Relaxed structures from a DFT study of interstitial Ge at the perfect 60° dislocation in Si (Fd-3m)

They can include metastable forms and reference structures, such as a clean host or a free molecule. Learned potentials proposed many of the starting structures, and made any amorphous part.

The defect in the dipole's cell (GeSi576), relaxed in r2SCAN:
577
Lattice="18.2425 -18.9558 -1.0481 21.6862 18.9558 0.6063 0 0 15.3992" pbc="T T T"
Si 23.841 -0.416 -0.157
Si 17.626 -2.762 -0.056
Si 25.978 0.451 -0.102
Si 19.822 -16.201 0.004
Si 22.107 -15.405 0.02
Si 15.477 -3.599 0.008
Si 22.103 -3.565 -0.023
Si 24.314 -2.757 -0.003
Si 15.475 -15.427 0.053
Si 15.634 -13.078 0.126
Si 22.27 -13.038 0.071
Si 17.841 -12.25 0.084
Si 24.543 -12.278 0.114
Si 17.888 -9.891 0.105
Si 24.588 -9.887 0.114
Si 20.099 -9.088 0.083
Si 13.498 -6.834 0.142
Si 20.046 -6.725 0.055
Si 26.836 -6.676 0.14
Si 15.64 -5.951 0.086
Si 22.257 -5.931 0.058
Si 11.298 -3.181 0.141
Si 13.538 -9.152 0.169
Si 26.841 -9.091 0.177
Si 29.083 -5.795 0.233
Si 29.083 -3.335 0.157
Si 11.34 -9.886 0.333
Si 10.893 -0.933 0.331
Si 31.502 -2.631 0.355
Si 9.126 -6.147 0.474
Si 38.8 -0.425 0.509
Si 32.229 -0.32 0.476
Si 34.505 0.414 0.511
Si 6.912 -6.79 0.593
Si 9.143 -3.861 0.583
Si 34.937 2.746 0.711
Si 4.99 -2.747 0.75
Si 30.8 3.837 0.902
Si 33.025 6.764 0.871
Si 5.436 -0.412 0.965
Si 7.711 0.309 1.036
Si 1.148 0.412 0.969
Si 30.811 6.123 0.991
Si 8.4 2.618 1.133
Si 28.597 9.859 1.124
Si 28.675 3.063 1.261
Si 10.842 3.288 1.345
Si 10.84 5.741 1.301
Si 26.462 6.759 1.268
Si 13.085 9.058 1.324
Si 26.41 9.092 1.268
Si 24.301 13.066 1.339
Si 29.095 0.811 1.412
Si 17.674 5.913 1.434
Si 24.3 5.928 1.378
Si 13.093 6.633 1.365
Si 19.885 6.71 1.427
Si 19.834 9.074 1.398
Si 15.339 9.864 1.377
Si 22.045 9.879 1.368
Si 22.094 12.238 1.389
Si 15.384 12.26 1.377
Si 17.659 13.023 1.413
Si 24.458 15.418 1.412
Si 15.621 2.724 1.499
Si 22.306 2.741 1.536
Si 17.829 3.547 1.517
Si 24.455 3.576 1.467
Si 17.828 15.392 1.462
Si 20.115 16.189 1.471
Si 13.975 -0.459 1.678
Si 20.534 -0.418 1.735
Si 16.114 0.387 1.669
Si 22.71 0.398 1.746
Si 18.753 -15.4 1.939
Si 18.753 -3.57 1.886
Si 14.376 -2.809 1.928
Si 20.937 -2.765 1.879
Si 27.155 -0.317 1.879
Si 16.514 -16.236 1.958
Si 18.927 -13.04 1.998
Si 21.165 -12.241 1.996
Si 21.216 -9.874 2.008
Si 16.795 -9.097 2.035
Si 23.454 -9.087 2.028
Si 16.736 -6.745 2.013
Si 23.414 -6.708 1.996
Si 18.92 -5.93 1.972
Si 25.649 -5.9 2.037
Si 12.364 -3.909 2.045
Si 25.537 -3.517 1.959
Si 27.775 -2.632 2.027
Si 14.581 -12.259 2.063
Si 14.612 -9.923 2.091
Si 27.973 -9.929 2.121
Si 12.434 -6.191 2.119
Si 30.229 -6.647 2.161
Si 10.235 -9.166 2.296
Si 32.511 -5.883 2.252
Si 32.634 -3.492 2.282
Si 34.983 -2.76 2.347
Si 10.229 -6.866 2.36
Si 35.499 -0.43 2.435
Si 37.77 0.382 2.448
Si 31.248 0.696 2.368
Si 5.864 -5.966 2.54
Si 8.125 -2.954 2.543
Si 5.938 -3.639 2.641
Si 33.973 3.62 2.67
Si 10.846 -0.9 2.776
Si 31.773 2.947 2.77
Si 34.062 5.949 2.769
Si 2.192 -0.397 2.893
Si 4.48 0.405 2.933
Si 8.568 -0.671 2.957
Si 4.954 2.742 2.992
Si 29.713 6.825 2.96
Si 29.696 9.128 3.023
Si 7.3 3.463 3.061
Si 7.419 5.853 3.096
Si 27.554 6.017 3.195
Si 9.708 6.594 3.204
Si 11.966 9.886 3.24
Si 25.317 9.912 3.189
Si 25.348 12.244 3.238
Si 12.149 2.623 3.325
Si 27.652 3.686 3.281
Si 14.284 5.876 3.311
Si 16.517 6.693 3.345
Si 23.193 6.726 3.302
Si 16.478 9.073 3.311
Si 23.137 9.08 3.281
Si 18.717 9.862 3.322
Si 18.769 12.23 3.333
Si 21.01 13.032 3.324
Si 25.553 2.789 3.412
Si 14.395 3.493 3.388
Si 21.173 3.556 3.441
Si 21.008 5.915 3.354
Si 21.188 15.392 3.384
Si 23.432 16.223 3.363
Si 12.689 0.304 3.505
Si 18.991 2.748 3.463
Si 17.221 -0.424 3.637
Si 19.384 0.401 3.633
Si 23.886 -0.404 3.712
Si 22.103 -3.561 3.826
Si 17.634 -2.767 3.801
Si 26.035 0.478 3.757
Si 19.821 -16.198 3.854
Si 15.476 -15.43 3.899
Si 22.104 -15.396 3.868
Si 22.271 -13.03 3.92
Si 17.843 -12.252 3.933
Si 20.1 -9.087 3.932
Si 20.046 -6.723 3.902
Si 15.64 -5.956 3.942
Si 22.259 -5.927 3.906
Si 15.488 -3.601 3.854
Si 11.221 -3 3.854
Si 24.318 -2.749 3.852
Si 15.634 -13.076 3.968
Si 24.545 -12.268 3.962
Si 17.888 -9.891 3.954
Si 24.592 -9.876 3.962
Si 13.544 -9.181 4.049
Si 26.848 -9.08 4.026
Si 13.512 -6.871 4.047
Si 26.839 -6.655 3.985
Si 29.08 -3.319 4.003
Si 29.092 -5.771 4.051
Si 11.339 -9.902 4.189
Si 31.516 -2.65 4.204
Si 9.136 -6.098 4.312
Si 32.131 -0.328 4.268
Si 34.447 0.405 4.348
Si 6.921 -6.756 4.435
Si 9.136 -3.799 4.407
Si 38.807 -0.43 4.361
Si 5.015 -2.748 4.614
Si 34.938 2.736 4.56
Si 33.018 6.747 4.728
Si 1.135 0.417 4.812
Si 30.806 3.793 4.762
Si 30.803 6.091 4.848
Si 5.537 -0.423 4.855
Si 7.88 0.288 4.974
Si 8.433 2.624 4.994
Si 28.599 9.892 4.969
Si 26.427 6.847 5.084
Si 26.395 9.16 5.098
Si 10.857 3.295 5.204
Si 10.847 5.745 5.157
Si 24.294 5.948 5.225
Si 13.099 6.63 5.221
Si 13.09 9.051 5.181
Si 19.834 9.074 5.246
Si 15.343 9.86 5.23
Si 22.045 9.882 5.212
Si 22.095 12.242 5.237
Si 15.39 12.254 5.23
Si 24.307 13.063 5.186
Si 15.61 2.725 5.346
Si 28.716 2.97 5.251
Si 24.443 3.594 5.318
Si 17.671 5.911 5.283
Si 19.884 6.709 5.275
Si 17.664 13.017 5.263
Si 17.834 15.383 5.312
Si 24.473 15.417 5.268
Si 20.117 16.185 5.32
Si 22.298 2.754 5.38
Si 17.824 3.542 5.366
Si 13.844 -0.502 5.5
Si 16.01 0.377 5.504
Si 20.539 -0.415 5.576
Si 22.697 0.41 5.577
Si 18.76 -3.572 5.74
Si 20.942 -2.761 5.73
Si 27.233 -0.325 5.717
Si 16.517 -16.233 5.808
Si 18.757 -15.402 5.792
Si 18.928 -13.041 5.85
Si 21.167 -12.241 5.848
Si 23.415 -6.706 5.846
Si 18.929 -5.93 5.823
Si 12.292 -3.736 5.809
Si 25.537 -3.51 5.812
Si 14.378 -2.81 5.766
Si 14.597 -12.273 5.917
Si 21.217 -9.872 5.859
Si 16.802 -9.094 5.886
Si 23.455 -9.086 5.879
Si 16.746 -6.74 5.864
Si 12.387 -6.061 5.935
Si 25.65 -5.893 5.889
Si 27.784 -2.642 5.881
Si 14.63 -9.948 5.951
Si 27.974 -9.918 5.971
Si 30.227 -6.613 6.006
Si 10.24 -9.141 6.136
Si 32.518 -5.876 6.101
Si 32.643 -3.487 6.136
Si 10.221 -6.839 6.199
Si 34.991 -2.759 6.194
Si 31.378 0.658 6.237
Si 35.493 -0.426 6.263
Si 37.771 0.384 6.291
Si 5.881 -5.954 6.396
Si 8.187 -2.949 6.416
Si 29.092 0.891 6.375
Si 5.983 -3.625 6.506
Si 34.006 3.627 6.526
Si 31.819 2.943 6.623
Si 34.076 5.953 6.621
Si 2.17 -0.398 6.724
Si 4.439 0.415 6.743
Si 4.951 2.747 6.834
Si 29.708 6.857 6.795
Si 8.771 -0.726 6.914
Si 7.299 3.479 6.901
Si 7.418 5.865 6.941
Si 29.7 9.156 6.862
Si 27.502 6.178 7.012
Si 25.317 9.929 7.047
Si 27.572 3.894 7.051
Si 9.708 6.604 7.052
Si 23.188 6.746 7.147
Si 23.136 9.096 7.13
Si 11.963 9.905 7.083
Si 25.358 12.26 7.093
Si 12.153 2.593 7.185
Si 25.558 2.804 7.242
Si 14.394 3.482 7.244
Si 14.284 5.867 7.166
Si 21.008 5.92 7.205
Si 16.517 6.689 7.198
Si 16.479 9.07 7.164
Si 18.717 9.859 7.173
Si 18.769 12.227 7.186
Si 21.008 13.027 7.175
Si 21.182 15.387 7.234
Si 23.421 16.219 7.207
Si 18.99 2.75 7.312
Si 21.173 3.56 7.292
Si 12.755 0.28 7.43
Si 17.216 -0.418 7.456
Si 23.828 -0.397 7.538
Si 19.389 0.403 7.468
Si 25.965 0.459 7.546
Si 17.626 -2.76 7.644
Si 19.826 -16.202 7.707
Si 22.11 -15.402 7.721
Si 15.477 -3.595 7.709
Si 22.107 -3.556 7.677
Si 24.316 -2.735 7.702
Si 15.49 -15.43 7.758
Si 15.641 -13.079 7.827
Si 22.275 -13.033 7.771
Si 24.548 -12.27 7.815
Si 17.846 -12.248 7.785
Si 17.891 -9.889 7.805
Si 24.594 -9.874 7.814
Si 20.102 -9.084 7.784
Si 13.501 -6.829 7.841
Si 20.05 -6.72 7.755
Si 26.842 -6.645 7.837
Si 15.642 -5.948 7.787
Si 22.261 -5.922 7.758
Si 11.3 -3.176 7.841
Si 13.543 -9.146 7.868
Si 26.85 -9.073 7.877
Si 29.095 -5.753 7.908
Si 29.093 -3.295 7.865
Si 11.343 -9.873 8.032
Si 10.894 -0.929 8.031
Si 31.54 -2.631 8.058
Si 32.242 -0.325 8.148
Si 9.128 -6.138 8.174
Si 38.806 -0.426 8.216
Si 34.515 0.398 8.216
Si 6.913 -6.775 8.292
Si 9.145 -3.853 8.283
Si 34.96 2.734 8.415
Si 4.99 -2.748 8.45
Si 30.803 3.858 8.573
Si 33.029 6.778 8.566
Si 5.435 -0.412 8.665
Si 7.71 0.309 8.736
Si 1.153 0.41 8.673
Si 30.813 6.143 8.679
Si 29.061 0.937 8.821
Si 8.4 2.618 8.833
Si 28.595 9.878 8.822
Si 28.638 3.189 8.952
Si 10.842 3.289 9.045
Si 10.841 5.742 9.001
Si 26.411 6.87 8.961
Si 13.086 9.062 9.026
Si 26.385 9.174 8.966
Si 24.303 13.063 9.04
Si 24.439 3.615 9.143
Si 17.676 5.915 9.135
Si 24.283 5.962 9.069
Si 13.094 6.635 9.066
Si 19.887 6.712 9.127
Si 19.835 9.076 9.098
Si 15.342 9.864 9.081
Si 22.046 9.881 9.068
Si 22.094 12.24 9.09
Si 15.388 12.26 9.085
Si 17.664 13.021 9.116
Si 24.458 15.415 9.113
Si 15.623 2.725 9.201
Si 22.301 2.755 9.232
Si 17.829 3.549 9.218
Si 17.833 15.389 9.168
Si 20.119 16.188 9.174
Si 13.976 -0.456 9.38
Si 20.539 -0.409 9.439
Si 16.114 0.389 9.373
Si 22.717 0.415 9.447
Si 27.211 -0.263 9.497
Si 18.759 -15.399 9.643
Si 18.757 -3.565 9.585
Si 14.378 -2.806 9.629
Si 20.941 -2.757 9.578
Si 16.521 -16.235 9.666
Si 18.93 -13.038 9.699
Si 21.169 -12.236 9.697
Si 21.221 -9.867 9.708
Si 16.797 -9.094 9.734
Si 23.459 -9.077 9.729
Si 16.739 -6.741 9.712
Si 23.423 -6.695 9.695
Si 18.923 -5.925 9.671
Si 25.658 -5.875 9.739
Si 12.366 -3.904 9.745
Si 25.55 -3.486 9.66
Si 27.789 -2.587 9.732
Si 14.581 -12.257 9.759
Si 14.614 -9.921 9.79
Si 27.974 -9.922 9.82
Si 12.438 -6.185 9.819
Si 30.224 -6.613 9.86
Si 10.241 -9.152 9.994
Si 32.513 -5.87 9.958
Si 32.633 -3.478 9.999
Si 31.182 0.717 9.964
Si 10.232 -6.854 10.06
Si 34.985 -2.756 10.051
Si 35.502 -0.427 10.142
Si 5.864 -5.964 10.244
Si 8.125 -2.952 10.244
Si 37.772 0.382 10.155
Si 5.938 -3.638 10.344
Si 31.772 2.946 10.432
Si 33.973 3.621 10.353
Si 10.845 -0.898 10.476
Si 34.063 5.95 10.459
Si 2.195 -0.401 10.597
Si 4.481 0.404 10.635
Si 29.717 6.854 10.647
Si 8.567 -0.671 10.657
Si 4.955 2.742 10.693
Si 29.701 9.151 10.718
Si 7.301 3.464 10.761
Si 7.42 5.855 10.796
Si 27.592 3.865 10.907
Si 27.521 6.155 10.862
Si 9.709 6.598 10.902
Si 11.961 9.906 10.933
Si 25.311 9.927 10.915
Si 12.149 2.623 11.025
Si 14.285 5.876 11.011
Si 16.519 6.693 11.048
Si 23.188 6.734 11.008
Si 16.48 9.074 11.015
Si 23.135 9.087 10.986
Si 18.719 9.861 11.025
Si 18.77 12.229 11.038
Si 25.345 12.255 10.953
Si 21.012 13.029 11.028
Si 25.542 2.856 11.08
Si 14.396 3.494 11.088
Si 21.173 3.561 11.143
Si 21.006 5.919 11.058
Si 21.189 15.389 11.089
Si 23.434 16.218 11.067
Si 12.688 0.305 11.206
Si 18.992 2.749 11.164
Si 17.226 -0.423 11.339
Si 19.39 0.403 11.337
Si 23.927 -0.374 11.404
Si 26.078 0.565 11.394
Si 22.115 -3.544 11.523
Si 17.636 -2.766 11.501
Si 19.823 -16.198 11.556
Si 15.47 -15.423 11.599
Si 22.105 -15.395 11.569
Si 22.272 -13.03 11.619
Si 17.843 -12.247 11.632
Si 20.103 -9.081 11.631
Si 20.054 -6.714 11.6
Si 15.641 -5.955 11.642
Si 22.268 -5.915 11.606
Si 15.489 -3.601 11.554
Si 11.221 -2.999 11.555
Si 24.333 -2.727 11.555
Si 15.633 -13.071 11.666
Si 24.545 -12.268 11.661
Si 17.891 -9.887 11.653
Si 24.592 -9.875 11.662
Si 13.544 -9.18 11.747
Si 26.848 -9.077 11.724
Si 13.513 -6.87 11.746
Si 26.838 -6.653 11.687
Si 29.075 -3.303 11.708
Si 29.085 -5.756 11.761
Si 11.338 -9.901 11.885
Si 31.491 -2.62 11.908
Si 32.077 -0.282 11.922
Si 9.136 -6.098 12.014
Si 34.42 0.428 12.036
Si 6.922 -6.758 12.138
Si 9.136 -3.799 12.109
Si 38.807 -0.431 12.065
Si 5.016 -2.749 12.317
Ge 29.092 0.678 12.293
Si 34.928 2.747 12.253
Si 30.793 3.803 12.414
Si 33.018 6.748 12.418
Si 1.135 0.417 12.514
Si 30.802 6.098 12.532
Si 5.538 -0.424 12.556
Si 7.881 0.288 12.675
Si 8.434 2.624 12.694
Si 28.669 3.005 12.746
Si 28.601 9.889 12.673
Si 26.433 6.843 12.817
Si 26.399 9.157 12.821
Si 10.857 3.296 12.903
Si 10.847 5.746 12.855
Si 24.295 5.95 12.93
Si 13.097 6.636 12.916
Si 13.086 9.061 12.876
Si 15.34 9.865 12.931
Si 22.047 9.879 12.921
Si 22.096 12.239 12.943
Si 15.385 12.26 12.936
Si 24.308 13.061 12.902
Si 15.611 2.724 13.046
Si 24.443 3.597 13.017
Si 17.672 5.909 12.986
Si 19.885 6.708 12.981
Si 19.834 9.073 12.95
Si 17.66 13.019 12.966
Si 17.83 15.385 13.017
Si 24.474 15.415 12.977
Si 20.114 16.185 13.023
Si 22.299 2.756 13.082
Si 17.825 3.541 13.068
Si 13.843 -0.505 13.2
Si 16.009 0.376 13.204
Si 20.559 -0.412 13.273
Si 22.725 0.416 13.277
Si 18.762 -3.571 13.439
Si 20.946 -2.761 13.429
Si 16.508 -16.231 13.506
Si 18.751 -15.402 13.49
Si 18.924 -13.042 13.548
Si 21.163 -12.244 13.547
Si 23.41 -6.716 13.546
Si 18.93 -5.93 13.522
Si 12.29 -3.742 13.509
Si 25.533 -3.539 13.509
Si 14.377 -2.814 13.465
Si 27.21 -0.378 13.464
Si 14.587 -12.278 13.615
Si 14.626 -9.951 13.649
Si 21.213 -9.877 13.558
Si 16.799 -9.096 13.585
Si 23.45 -9.094 13.579
Si 16.746 -6.741 13.562
Si 12.384 -6.068 13.635
Si 25.643 -5.917 13.595
Si 27.783 -2.685 13.605
Si 27.973 -9.92 13.669
Si 30.217 -6.617 13.715
Si 10.236 -9.156 13.836
Si 32.504 -5.862 13.801
Si 32.628 -3.466 13.835
Si 10.218 -6.851 13.899
Si 34.979 -2.748 13.894
Si 31.309 0.693 13.936
Si 35.471 -0.414 13.951
Si 37.756 0.387 13.986
Si 5.882 -5.959 14.099
Si 8.187 -2.951 14.118
Si 5.983 -3.629 14.208
Si 33.966 3.617 14.214
Si 31.754 2.964 14.318
Si 34.063 5.945 14.316
Si 2.171 -0.395 14.425
Si 4.44 0.416 14.443
Si 4.952 2.747 14.534
Si 29.713 6.828 14.494
Si 8.771 -0.728 14.615
Si 7.3 3.478 14.6
Si 7.418 5.864 14.64
Si 29.696 9.132 14.563
Si 29.318 -0.281 14.732
Si 27.62 3.727 14.722
Si 27.54 6.046 14.695
Si 9.707 6.603 14.751
Si 23.141 9.085 14.837
Si 11.961 9.907 14.781
Si 25.327 9.908 14.772
Si 25.363 12.245 14.807
Si 12.152 2.591 14.884
Si 25.548 2.777 14.942
Si 14.392 3.483 14.941
Si 14.281 5.868 14.863
Si 21.012 5.916 14.909
Si 16.515 6.688 14.897
Si 23.196 6.732 14.86
Si 16.477 9.069 14.862
Si 18.715 9.858 14.874
Si 18.767 12.227 14.886
Si 21.007 13.027 14.876
Si 21.181 15.387 14.935
Si 23.419 16.223 14.908
Si 18.994 2.747 15.013
Si 21.177 3.556 14.997
Si 12.753 0.277 15.128
Si 17.219 -0.42 15.151
Si 19.395 0.399 15.163
